Simulation summary

1. Na-Cd compound NaCd3 (space group Pm-3m): AM05 (remark: doubtful) avg. Fermi velocity vF 11.65 10⁵ m/s
2. NiBN2 (space group P-6m2): GGA-PBE (remark: doubtful) avg. Fermi velocity vF 3.678 10⁵ m/s
3. zirconium monotelluride (space group Fm-3m): GGA-PBEsol (remark: doubtful) avg. Fermi velocity vF 6.078 10⁵ m/s
4. Lu-In compound LuIn3 (space group Pm-3m), (001) in-plane biaxial strain of -2.4%: PBE+D3 (remark: doubtful) avg. Fermi velocity vF 7.172 10⁵ m/s
5. Y-Cd compound YCd (space group Pm-3m): r²SCAN avg. Fermi velocity vF 4.314 10⁵ m/s
6. PbSiCSn (space group P3m1): AM05 (remark: doubtful) avg. Fermi velocity vF 7.269 10⁵ m/s
7. Pt2SbAs (space group P-6m2), +1% biaxial strain in the (0001) plane: GGA-PBEsol avg. Fermi velocity vF 7.165 10⁵ m/s, E_strain 2.770 meV per atom, average in-plane stress (tensile positive) 2.330 GPa
8. hcp La (space group P63/mmc), +2% biaxial strain in the (0001) plane: r²SCAN avg. Fermi velocity vF 4.437 10⁵ m/s
9. Zn2BiBr (zinc bismuth bromide) (space group R3m): DFT-LDA (remark: doubtful) avg. Fermi velocity vF 4.072 10⁵ m/s
10. AlNi (space group R-3m): GGA-PBE (remark: doubtful) avg. Fermi velocity vF 6.189 10⁵ m/s
11. Nb-Cu-Al compound Nb2CuAl (space group Pmmm), (001) biaxial strain, ε∥ = +1%, ε⊥ = 0: DFT-LDA (remark: doubtful) avg. Fermi velocity vF 3.418 10⁵ m/s
12. Eu-Pt-Au compound Eu2PtAu (space group Fm-3m), (001) in-plane biaxial strain of +2.4%: GGA-PBE avg. Fermi velocity vF 2.462 10⁵ m/s, largest on-site spin moment 6.715 Bohr magnetons